First-principles data

Task: estimate the HSE06 result for an N vacancy with added O near the interface of Si3N4 on the polar faces of GaN (6.0 Å deep in GaN, interface 2, N-face (000-1) GaN/Si3N4) (remark: one site in one model; not checked against measurements).
Answer: oxygen binding energy (positive when bound, relative to the free atom) for a charge-conserving reaction at q = +1 7.85 eV, E_bind(O) (relative to the isolated atom, εF at the VBM of GaN, positive if exothermic) 7.20 eV, energy cost of removing the bound O as a free atom with EF at mid-gap of GaN 7.85 eV and O binding energy Eb (free-atom reference, positive if bound, EF at the GaN CBM) 7.70 eV

Task: estimate the HISS result for a near-interface Si dangling bond (three Si–C back bonds) in model 3 of polar-face 4H-SiC/SiO2 after O addition (0.7 Å from the SiO2/4H-SiC(0001) Si-face interface (interface 1), on the 4H-SiC side) (remark: one site in one model; the site was built around H, so may be tight; a lower structure may be missing; not checked against measurements).
Answer: oxygen binding energy (positive when bound, relative to the free atom) for a charge-conserving reaction at q = 0 4.71 eV, oxygen binding energy (positive when bound, relative to the free atom) for a charge-conserving reaction at q = -1 6.84 eV, Eb vs. free O atom (EF = Ev + Eg/2 in 4H-SiC, > 0 if bound) 5.36 eV and binding energy with respect to free atomic oxygen for a Fermi level at the 4H-SiC conduction-band edge (positive means favourable) 6.84 eV

Task: estimate the r2SCAN result for an N vacancy with added O near the Si3N4/Si(001) interface (within non-crystalline Si3N4, 0.3 Å from interface no. 1) (remark: one site in one model; the carrier is trapped on other atoms nearby; the defect moves or rebonds away from this site; includes a wider rearrangement of the stack; not checked against measurements).
Answer: oxygen binding energy (positive when bound, relative to the free atom) for a charge-conserving reaction at q = 0 9.23 eV